Calculated properties

monoclinic Ni2CuAg5 (P2/m, no. 10) by DFT-r2SCAN => density of electronic states g(E) within roughly 0.4 eV on either side of the Fermi level 0.577 states/eV per atom, max. Γ phonon freq. (computed cell) 236.3 cm-1, maximum local spin moment 0.623 μ_B, ΔE_mix vs. R-3m NiCu3 and R-3m NiAg3 59.77 meV per atom
tetragonal RuPtAl2 (P4/mmm, no. 123) by r²SCAN+rVV10 => density of electronic states g(E) within roughly 0.4 eV on either side of the Fermi level 0.170 states/eV per atom
orthorhombic CuPtSn8 (C222, no. 21) by rSCAN => density of electronic states g(E) within roughly 0.4 eV on either side of the Fermi level 0.385 states/eV per atom
tetragonal CaCo2B2N (I4/mmm, no. 139) by DFT-HSE06 (remark: doubtful: the cell isn't fully relaxed) => density of electronic states g(E) within roughly 0.4 eV on either side of the Fermi level 0.250 states/eV per atom, DOS spin polarization near E_F -26.98 %, maximum local spin moment 1.937 μ_B
orthorhombic TaNbRu2 (Imma, no. 74) by DFT (LDA) => density of electronic states g(E) within roughly 0.4 eV on either side of the Fermi level 0.921 states/eV per atom
monoclinic Al3N2As (Cm, no. 8) by DFT-PBEsol => density of electronic states g(E) within roughly 0.4 eV on either side of the Fermi level 0.096 states/eV per atom, polycrystalline shear modulus in the Voigt-Reuss-Hill approximation 62.72 GPa, VRH-averaged elastic modulus E 161.1 GPa, Poisson's ratio ν_H in the Hill approximation 0.284, calculated Vickers hardness (empirical relation) 9.471 GPa, polycrystalline longitudinal sound velocity 7.524 km/s
La2Zn2GeIn (Amm2) by DFT-HSE06 => density of electronic states g(E) within roughly 0.4 eV on either side of the Fermi level 0.523 states/eV per atom
TiTaO4 (I41md) by OFR2 => density of electronic states g(E) within roughly 0.4 eV on either side of the Fermi level 0.316 states/eV per atom, DOS spin polarization near E_F 67.81 %, maximum local spin moment 0.759 μ_B
BaZn2AlSn (Fmm2) by DFT-r2SCAN => density of electronic states g(E) within roughly 0.4 eV on either side of the Fermi level 0.330 states/eV per atom
orthorhombic Fe3MnB2 (Fmm2, no. 42) by DFT-PBEsol => density of electronic states g(E) within roughly 0.4 eV on either side of the Fermi level 0.988 states/eV per atom, DOS spin polarization near E_F 11.93 %, maximum local spin moment 1.630 μ_B
V6Mn4CoPd (I4/mmm) by DFT-PBEsol => density of electronic states g(E) within roughly 0.4 eV on either side of the Fermi level 0.897 states/eV per atom, DOS spin polarization near E_F 3.95 %, maximum local spin moment 0.935 μ_B
Ta2VN3 (Ima2) by DFT-r2SCAN => density of electronic states g(E) within roughly 0.4 eV on either side of the Fermi level 0.228 states/eV per atom